Formula; System; Method; Remark; Result
Mo(110) surface under thermal ALD of Mo with MoCl4 and 1,3-cyclohexadiene supplied in turn; doses: 10 Pa for 2 s then 100 Pa for 10 s, with 5 s purges, chd: 1,3-cyclohexadiene; a mean-field microkinetic model on RPBE//rev-vdW-DF2 (worse than guessing on published processes); "this model missed its lab check; no growth of Mo; that may be false, as this functional puts deposition too far uphill"; "net GPC (Mo, 100 °C) 0.00 atoms/nm²; net GPC (Mo, 200 °C) 0.00 atoms/nm²; net GPC (Mo, 300 °C) -0.030 atoms/nm²"
thermal ALD, film: Mo3Si, starting surface: Mo3Si(110), Si-terminated, pulse sequence: MoI4, Si2H6; doses: 10 Pa for 2 s then 100 Pa for 10 s, with 5 s purges; a mean-field microkinetic model on r2SCAN+rVV10//rev-vdW-DF2 (worse than guessing on published processes); "this model missed its lab check; growth from the precursor alone may be false; some by-products' volatility is assumed; unlimited, CVD-like growth from an endless supply of gas, off the film's composition, with solid MoI2 favoured; the amount may depend on the film's assumed reach"; "net GPC (Mo, 300 °C) 25 atoms/nm²; net GPC (Si, 300 °C) 50 atoms/nm²"
thermal ALD cycle MoF5 → purge → SiH4 → purge for MoSi2 on Si-terminated MoSi2(112) of the tetragonal phase; doses: 10 Pa for 2 s then 100 Pa for 10 s, with 5 s purges; a mean-field microkinetic model on rev-vdW-DF2 (worse than guessing on published processes); "this model missed its lab check; growth from the precursor alone may be false; saturation is unsure, as dense layers rebuild the surface; by-products leave only because the model's crowding weakens their binding; unlimited, CVD-like growth from an endless supply of gas; the amount may depend on the film's assumed reach"; "net GPC (Mo, 400 °C) 68 atoms/nm²; net GPC (Si, 400 °C) 140 atoms/nm²"